Computed values

optB86b-vdW gives ordered Mg0.5Zn0.5O (space group #156) (1 + 1 superlattice) a volume of 12 A^3/atom.
PBEsol gives ordered TiSi0.5Ge0.5 (space group #14) (2 + 2 superlattice) an enthalpy of formation of -0.8 eV atom⁻¹.
r2SCAN gives vanadium indium carbide (V2InC) (space group #194) a volume of 13 A^3/atom.
TM gives the Mo-Cr-Al-Ga compound MoCr5AlGa (space group #115) (2 + 2 superlattice) a near-Fermi-level density of states (DOS, window half-width ≈ 0.4 eV) of 0.662 states/eV per atom.
r²SCAN+rVV10 gives MnPtSe2S2 (space group #10) (4 + 4 superlattice) a volume of 20 A^3/atom.
PBEsol gives TiNi2SiGe (space group I4mm) (1 + 1 superlattice) a near-Fermi-level density of states (DOS, window half-width ≈ 0.4 eV) of 0.714 states/eV per atom.
MACE-MPA-0 (machine-learned potential) predicts that chromium molybdenum boride (CrMoB) (space group #125) (2 + 2 superlattice) has an enthalpy of formation of -0.3 eV atom⁻¹.
r2SCAN predicts that FeRuSi4 (space group Pmma) (2 + 2 superlattice) has a volume of 13 A^3/atom.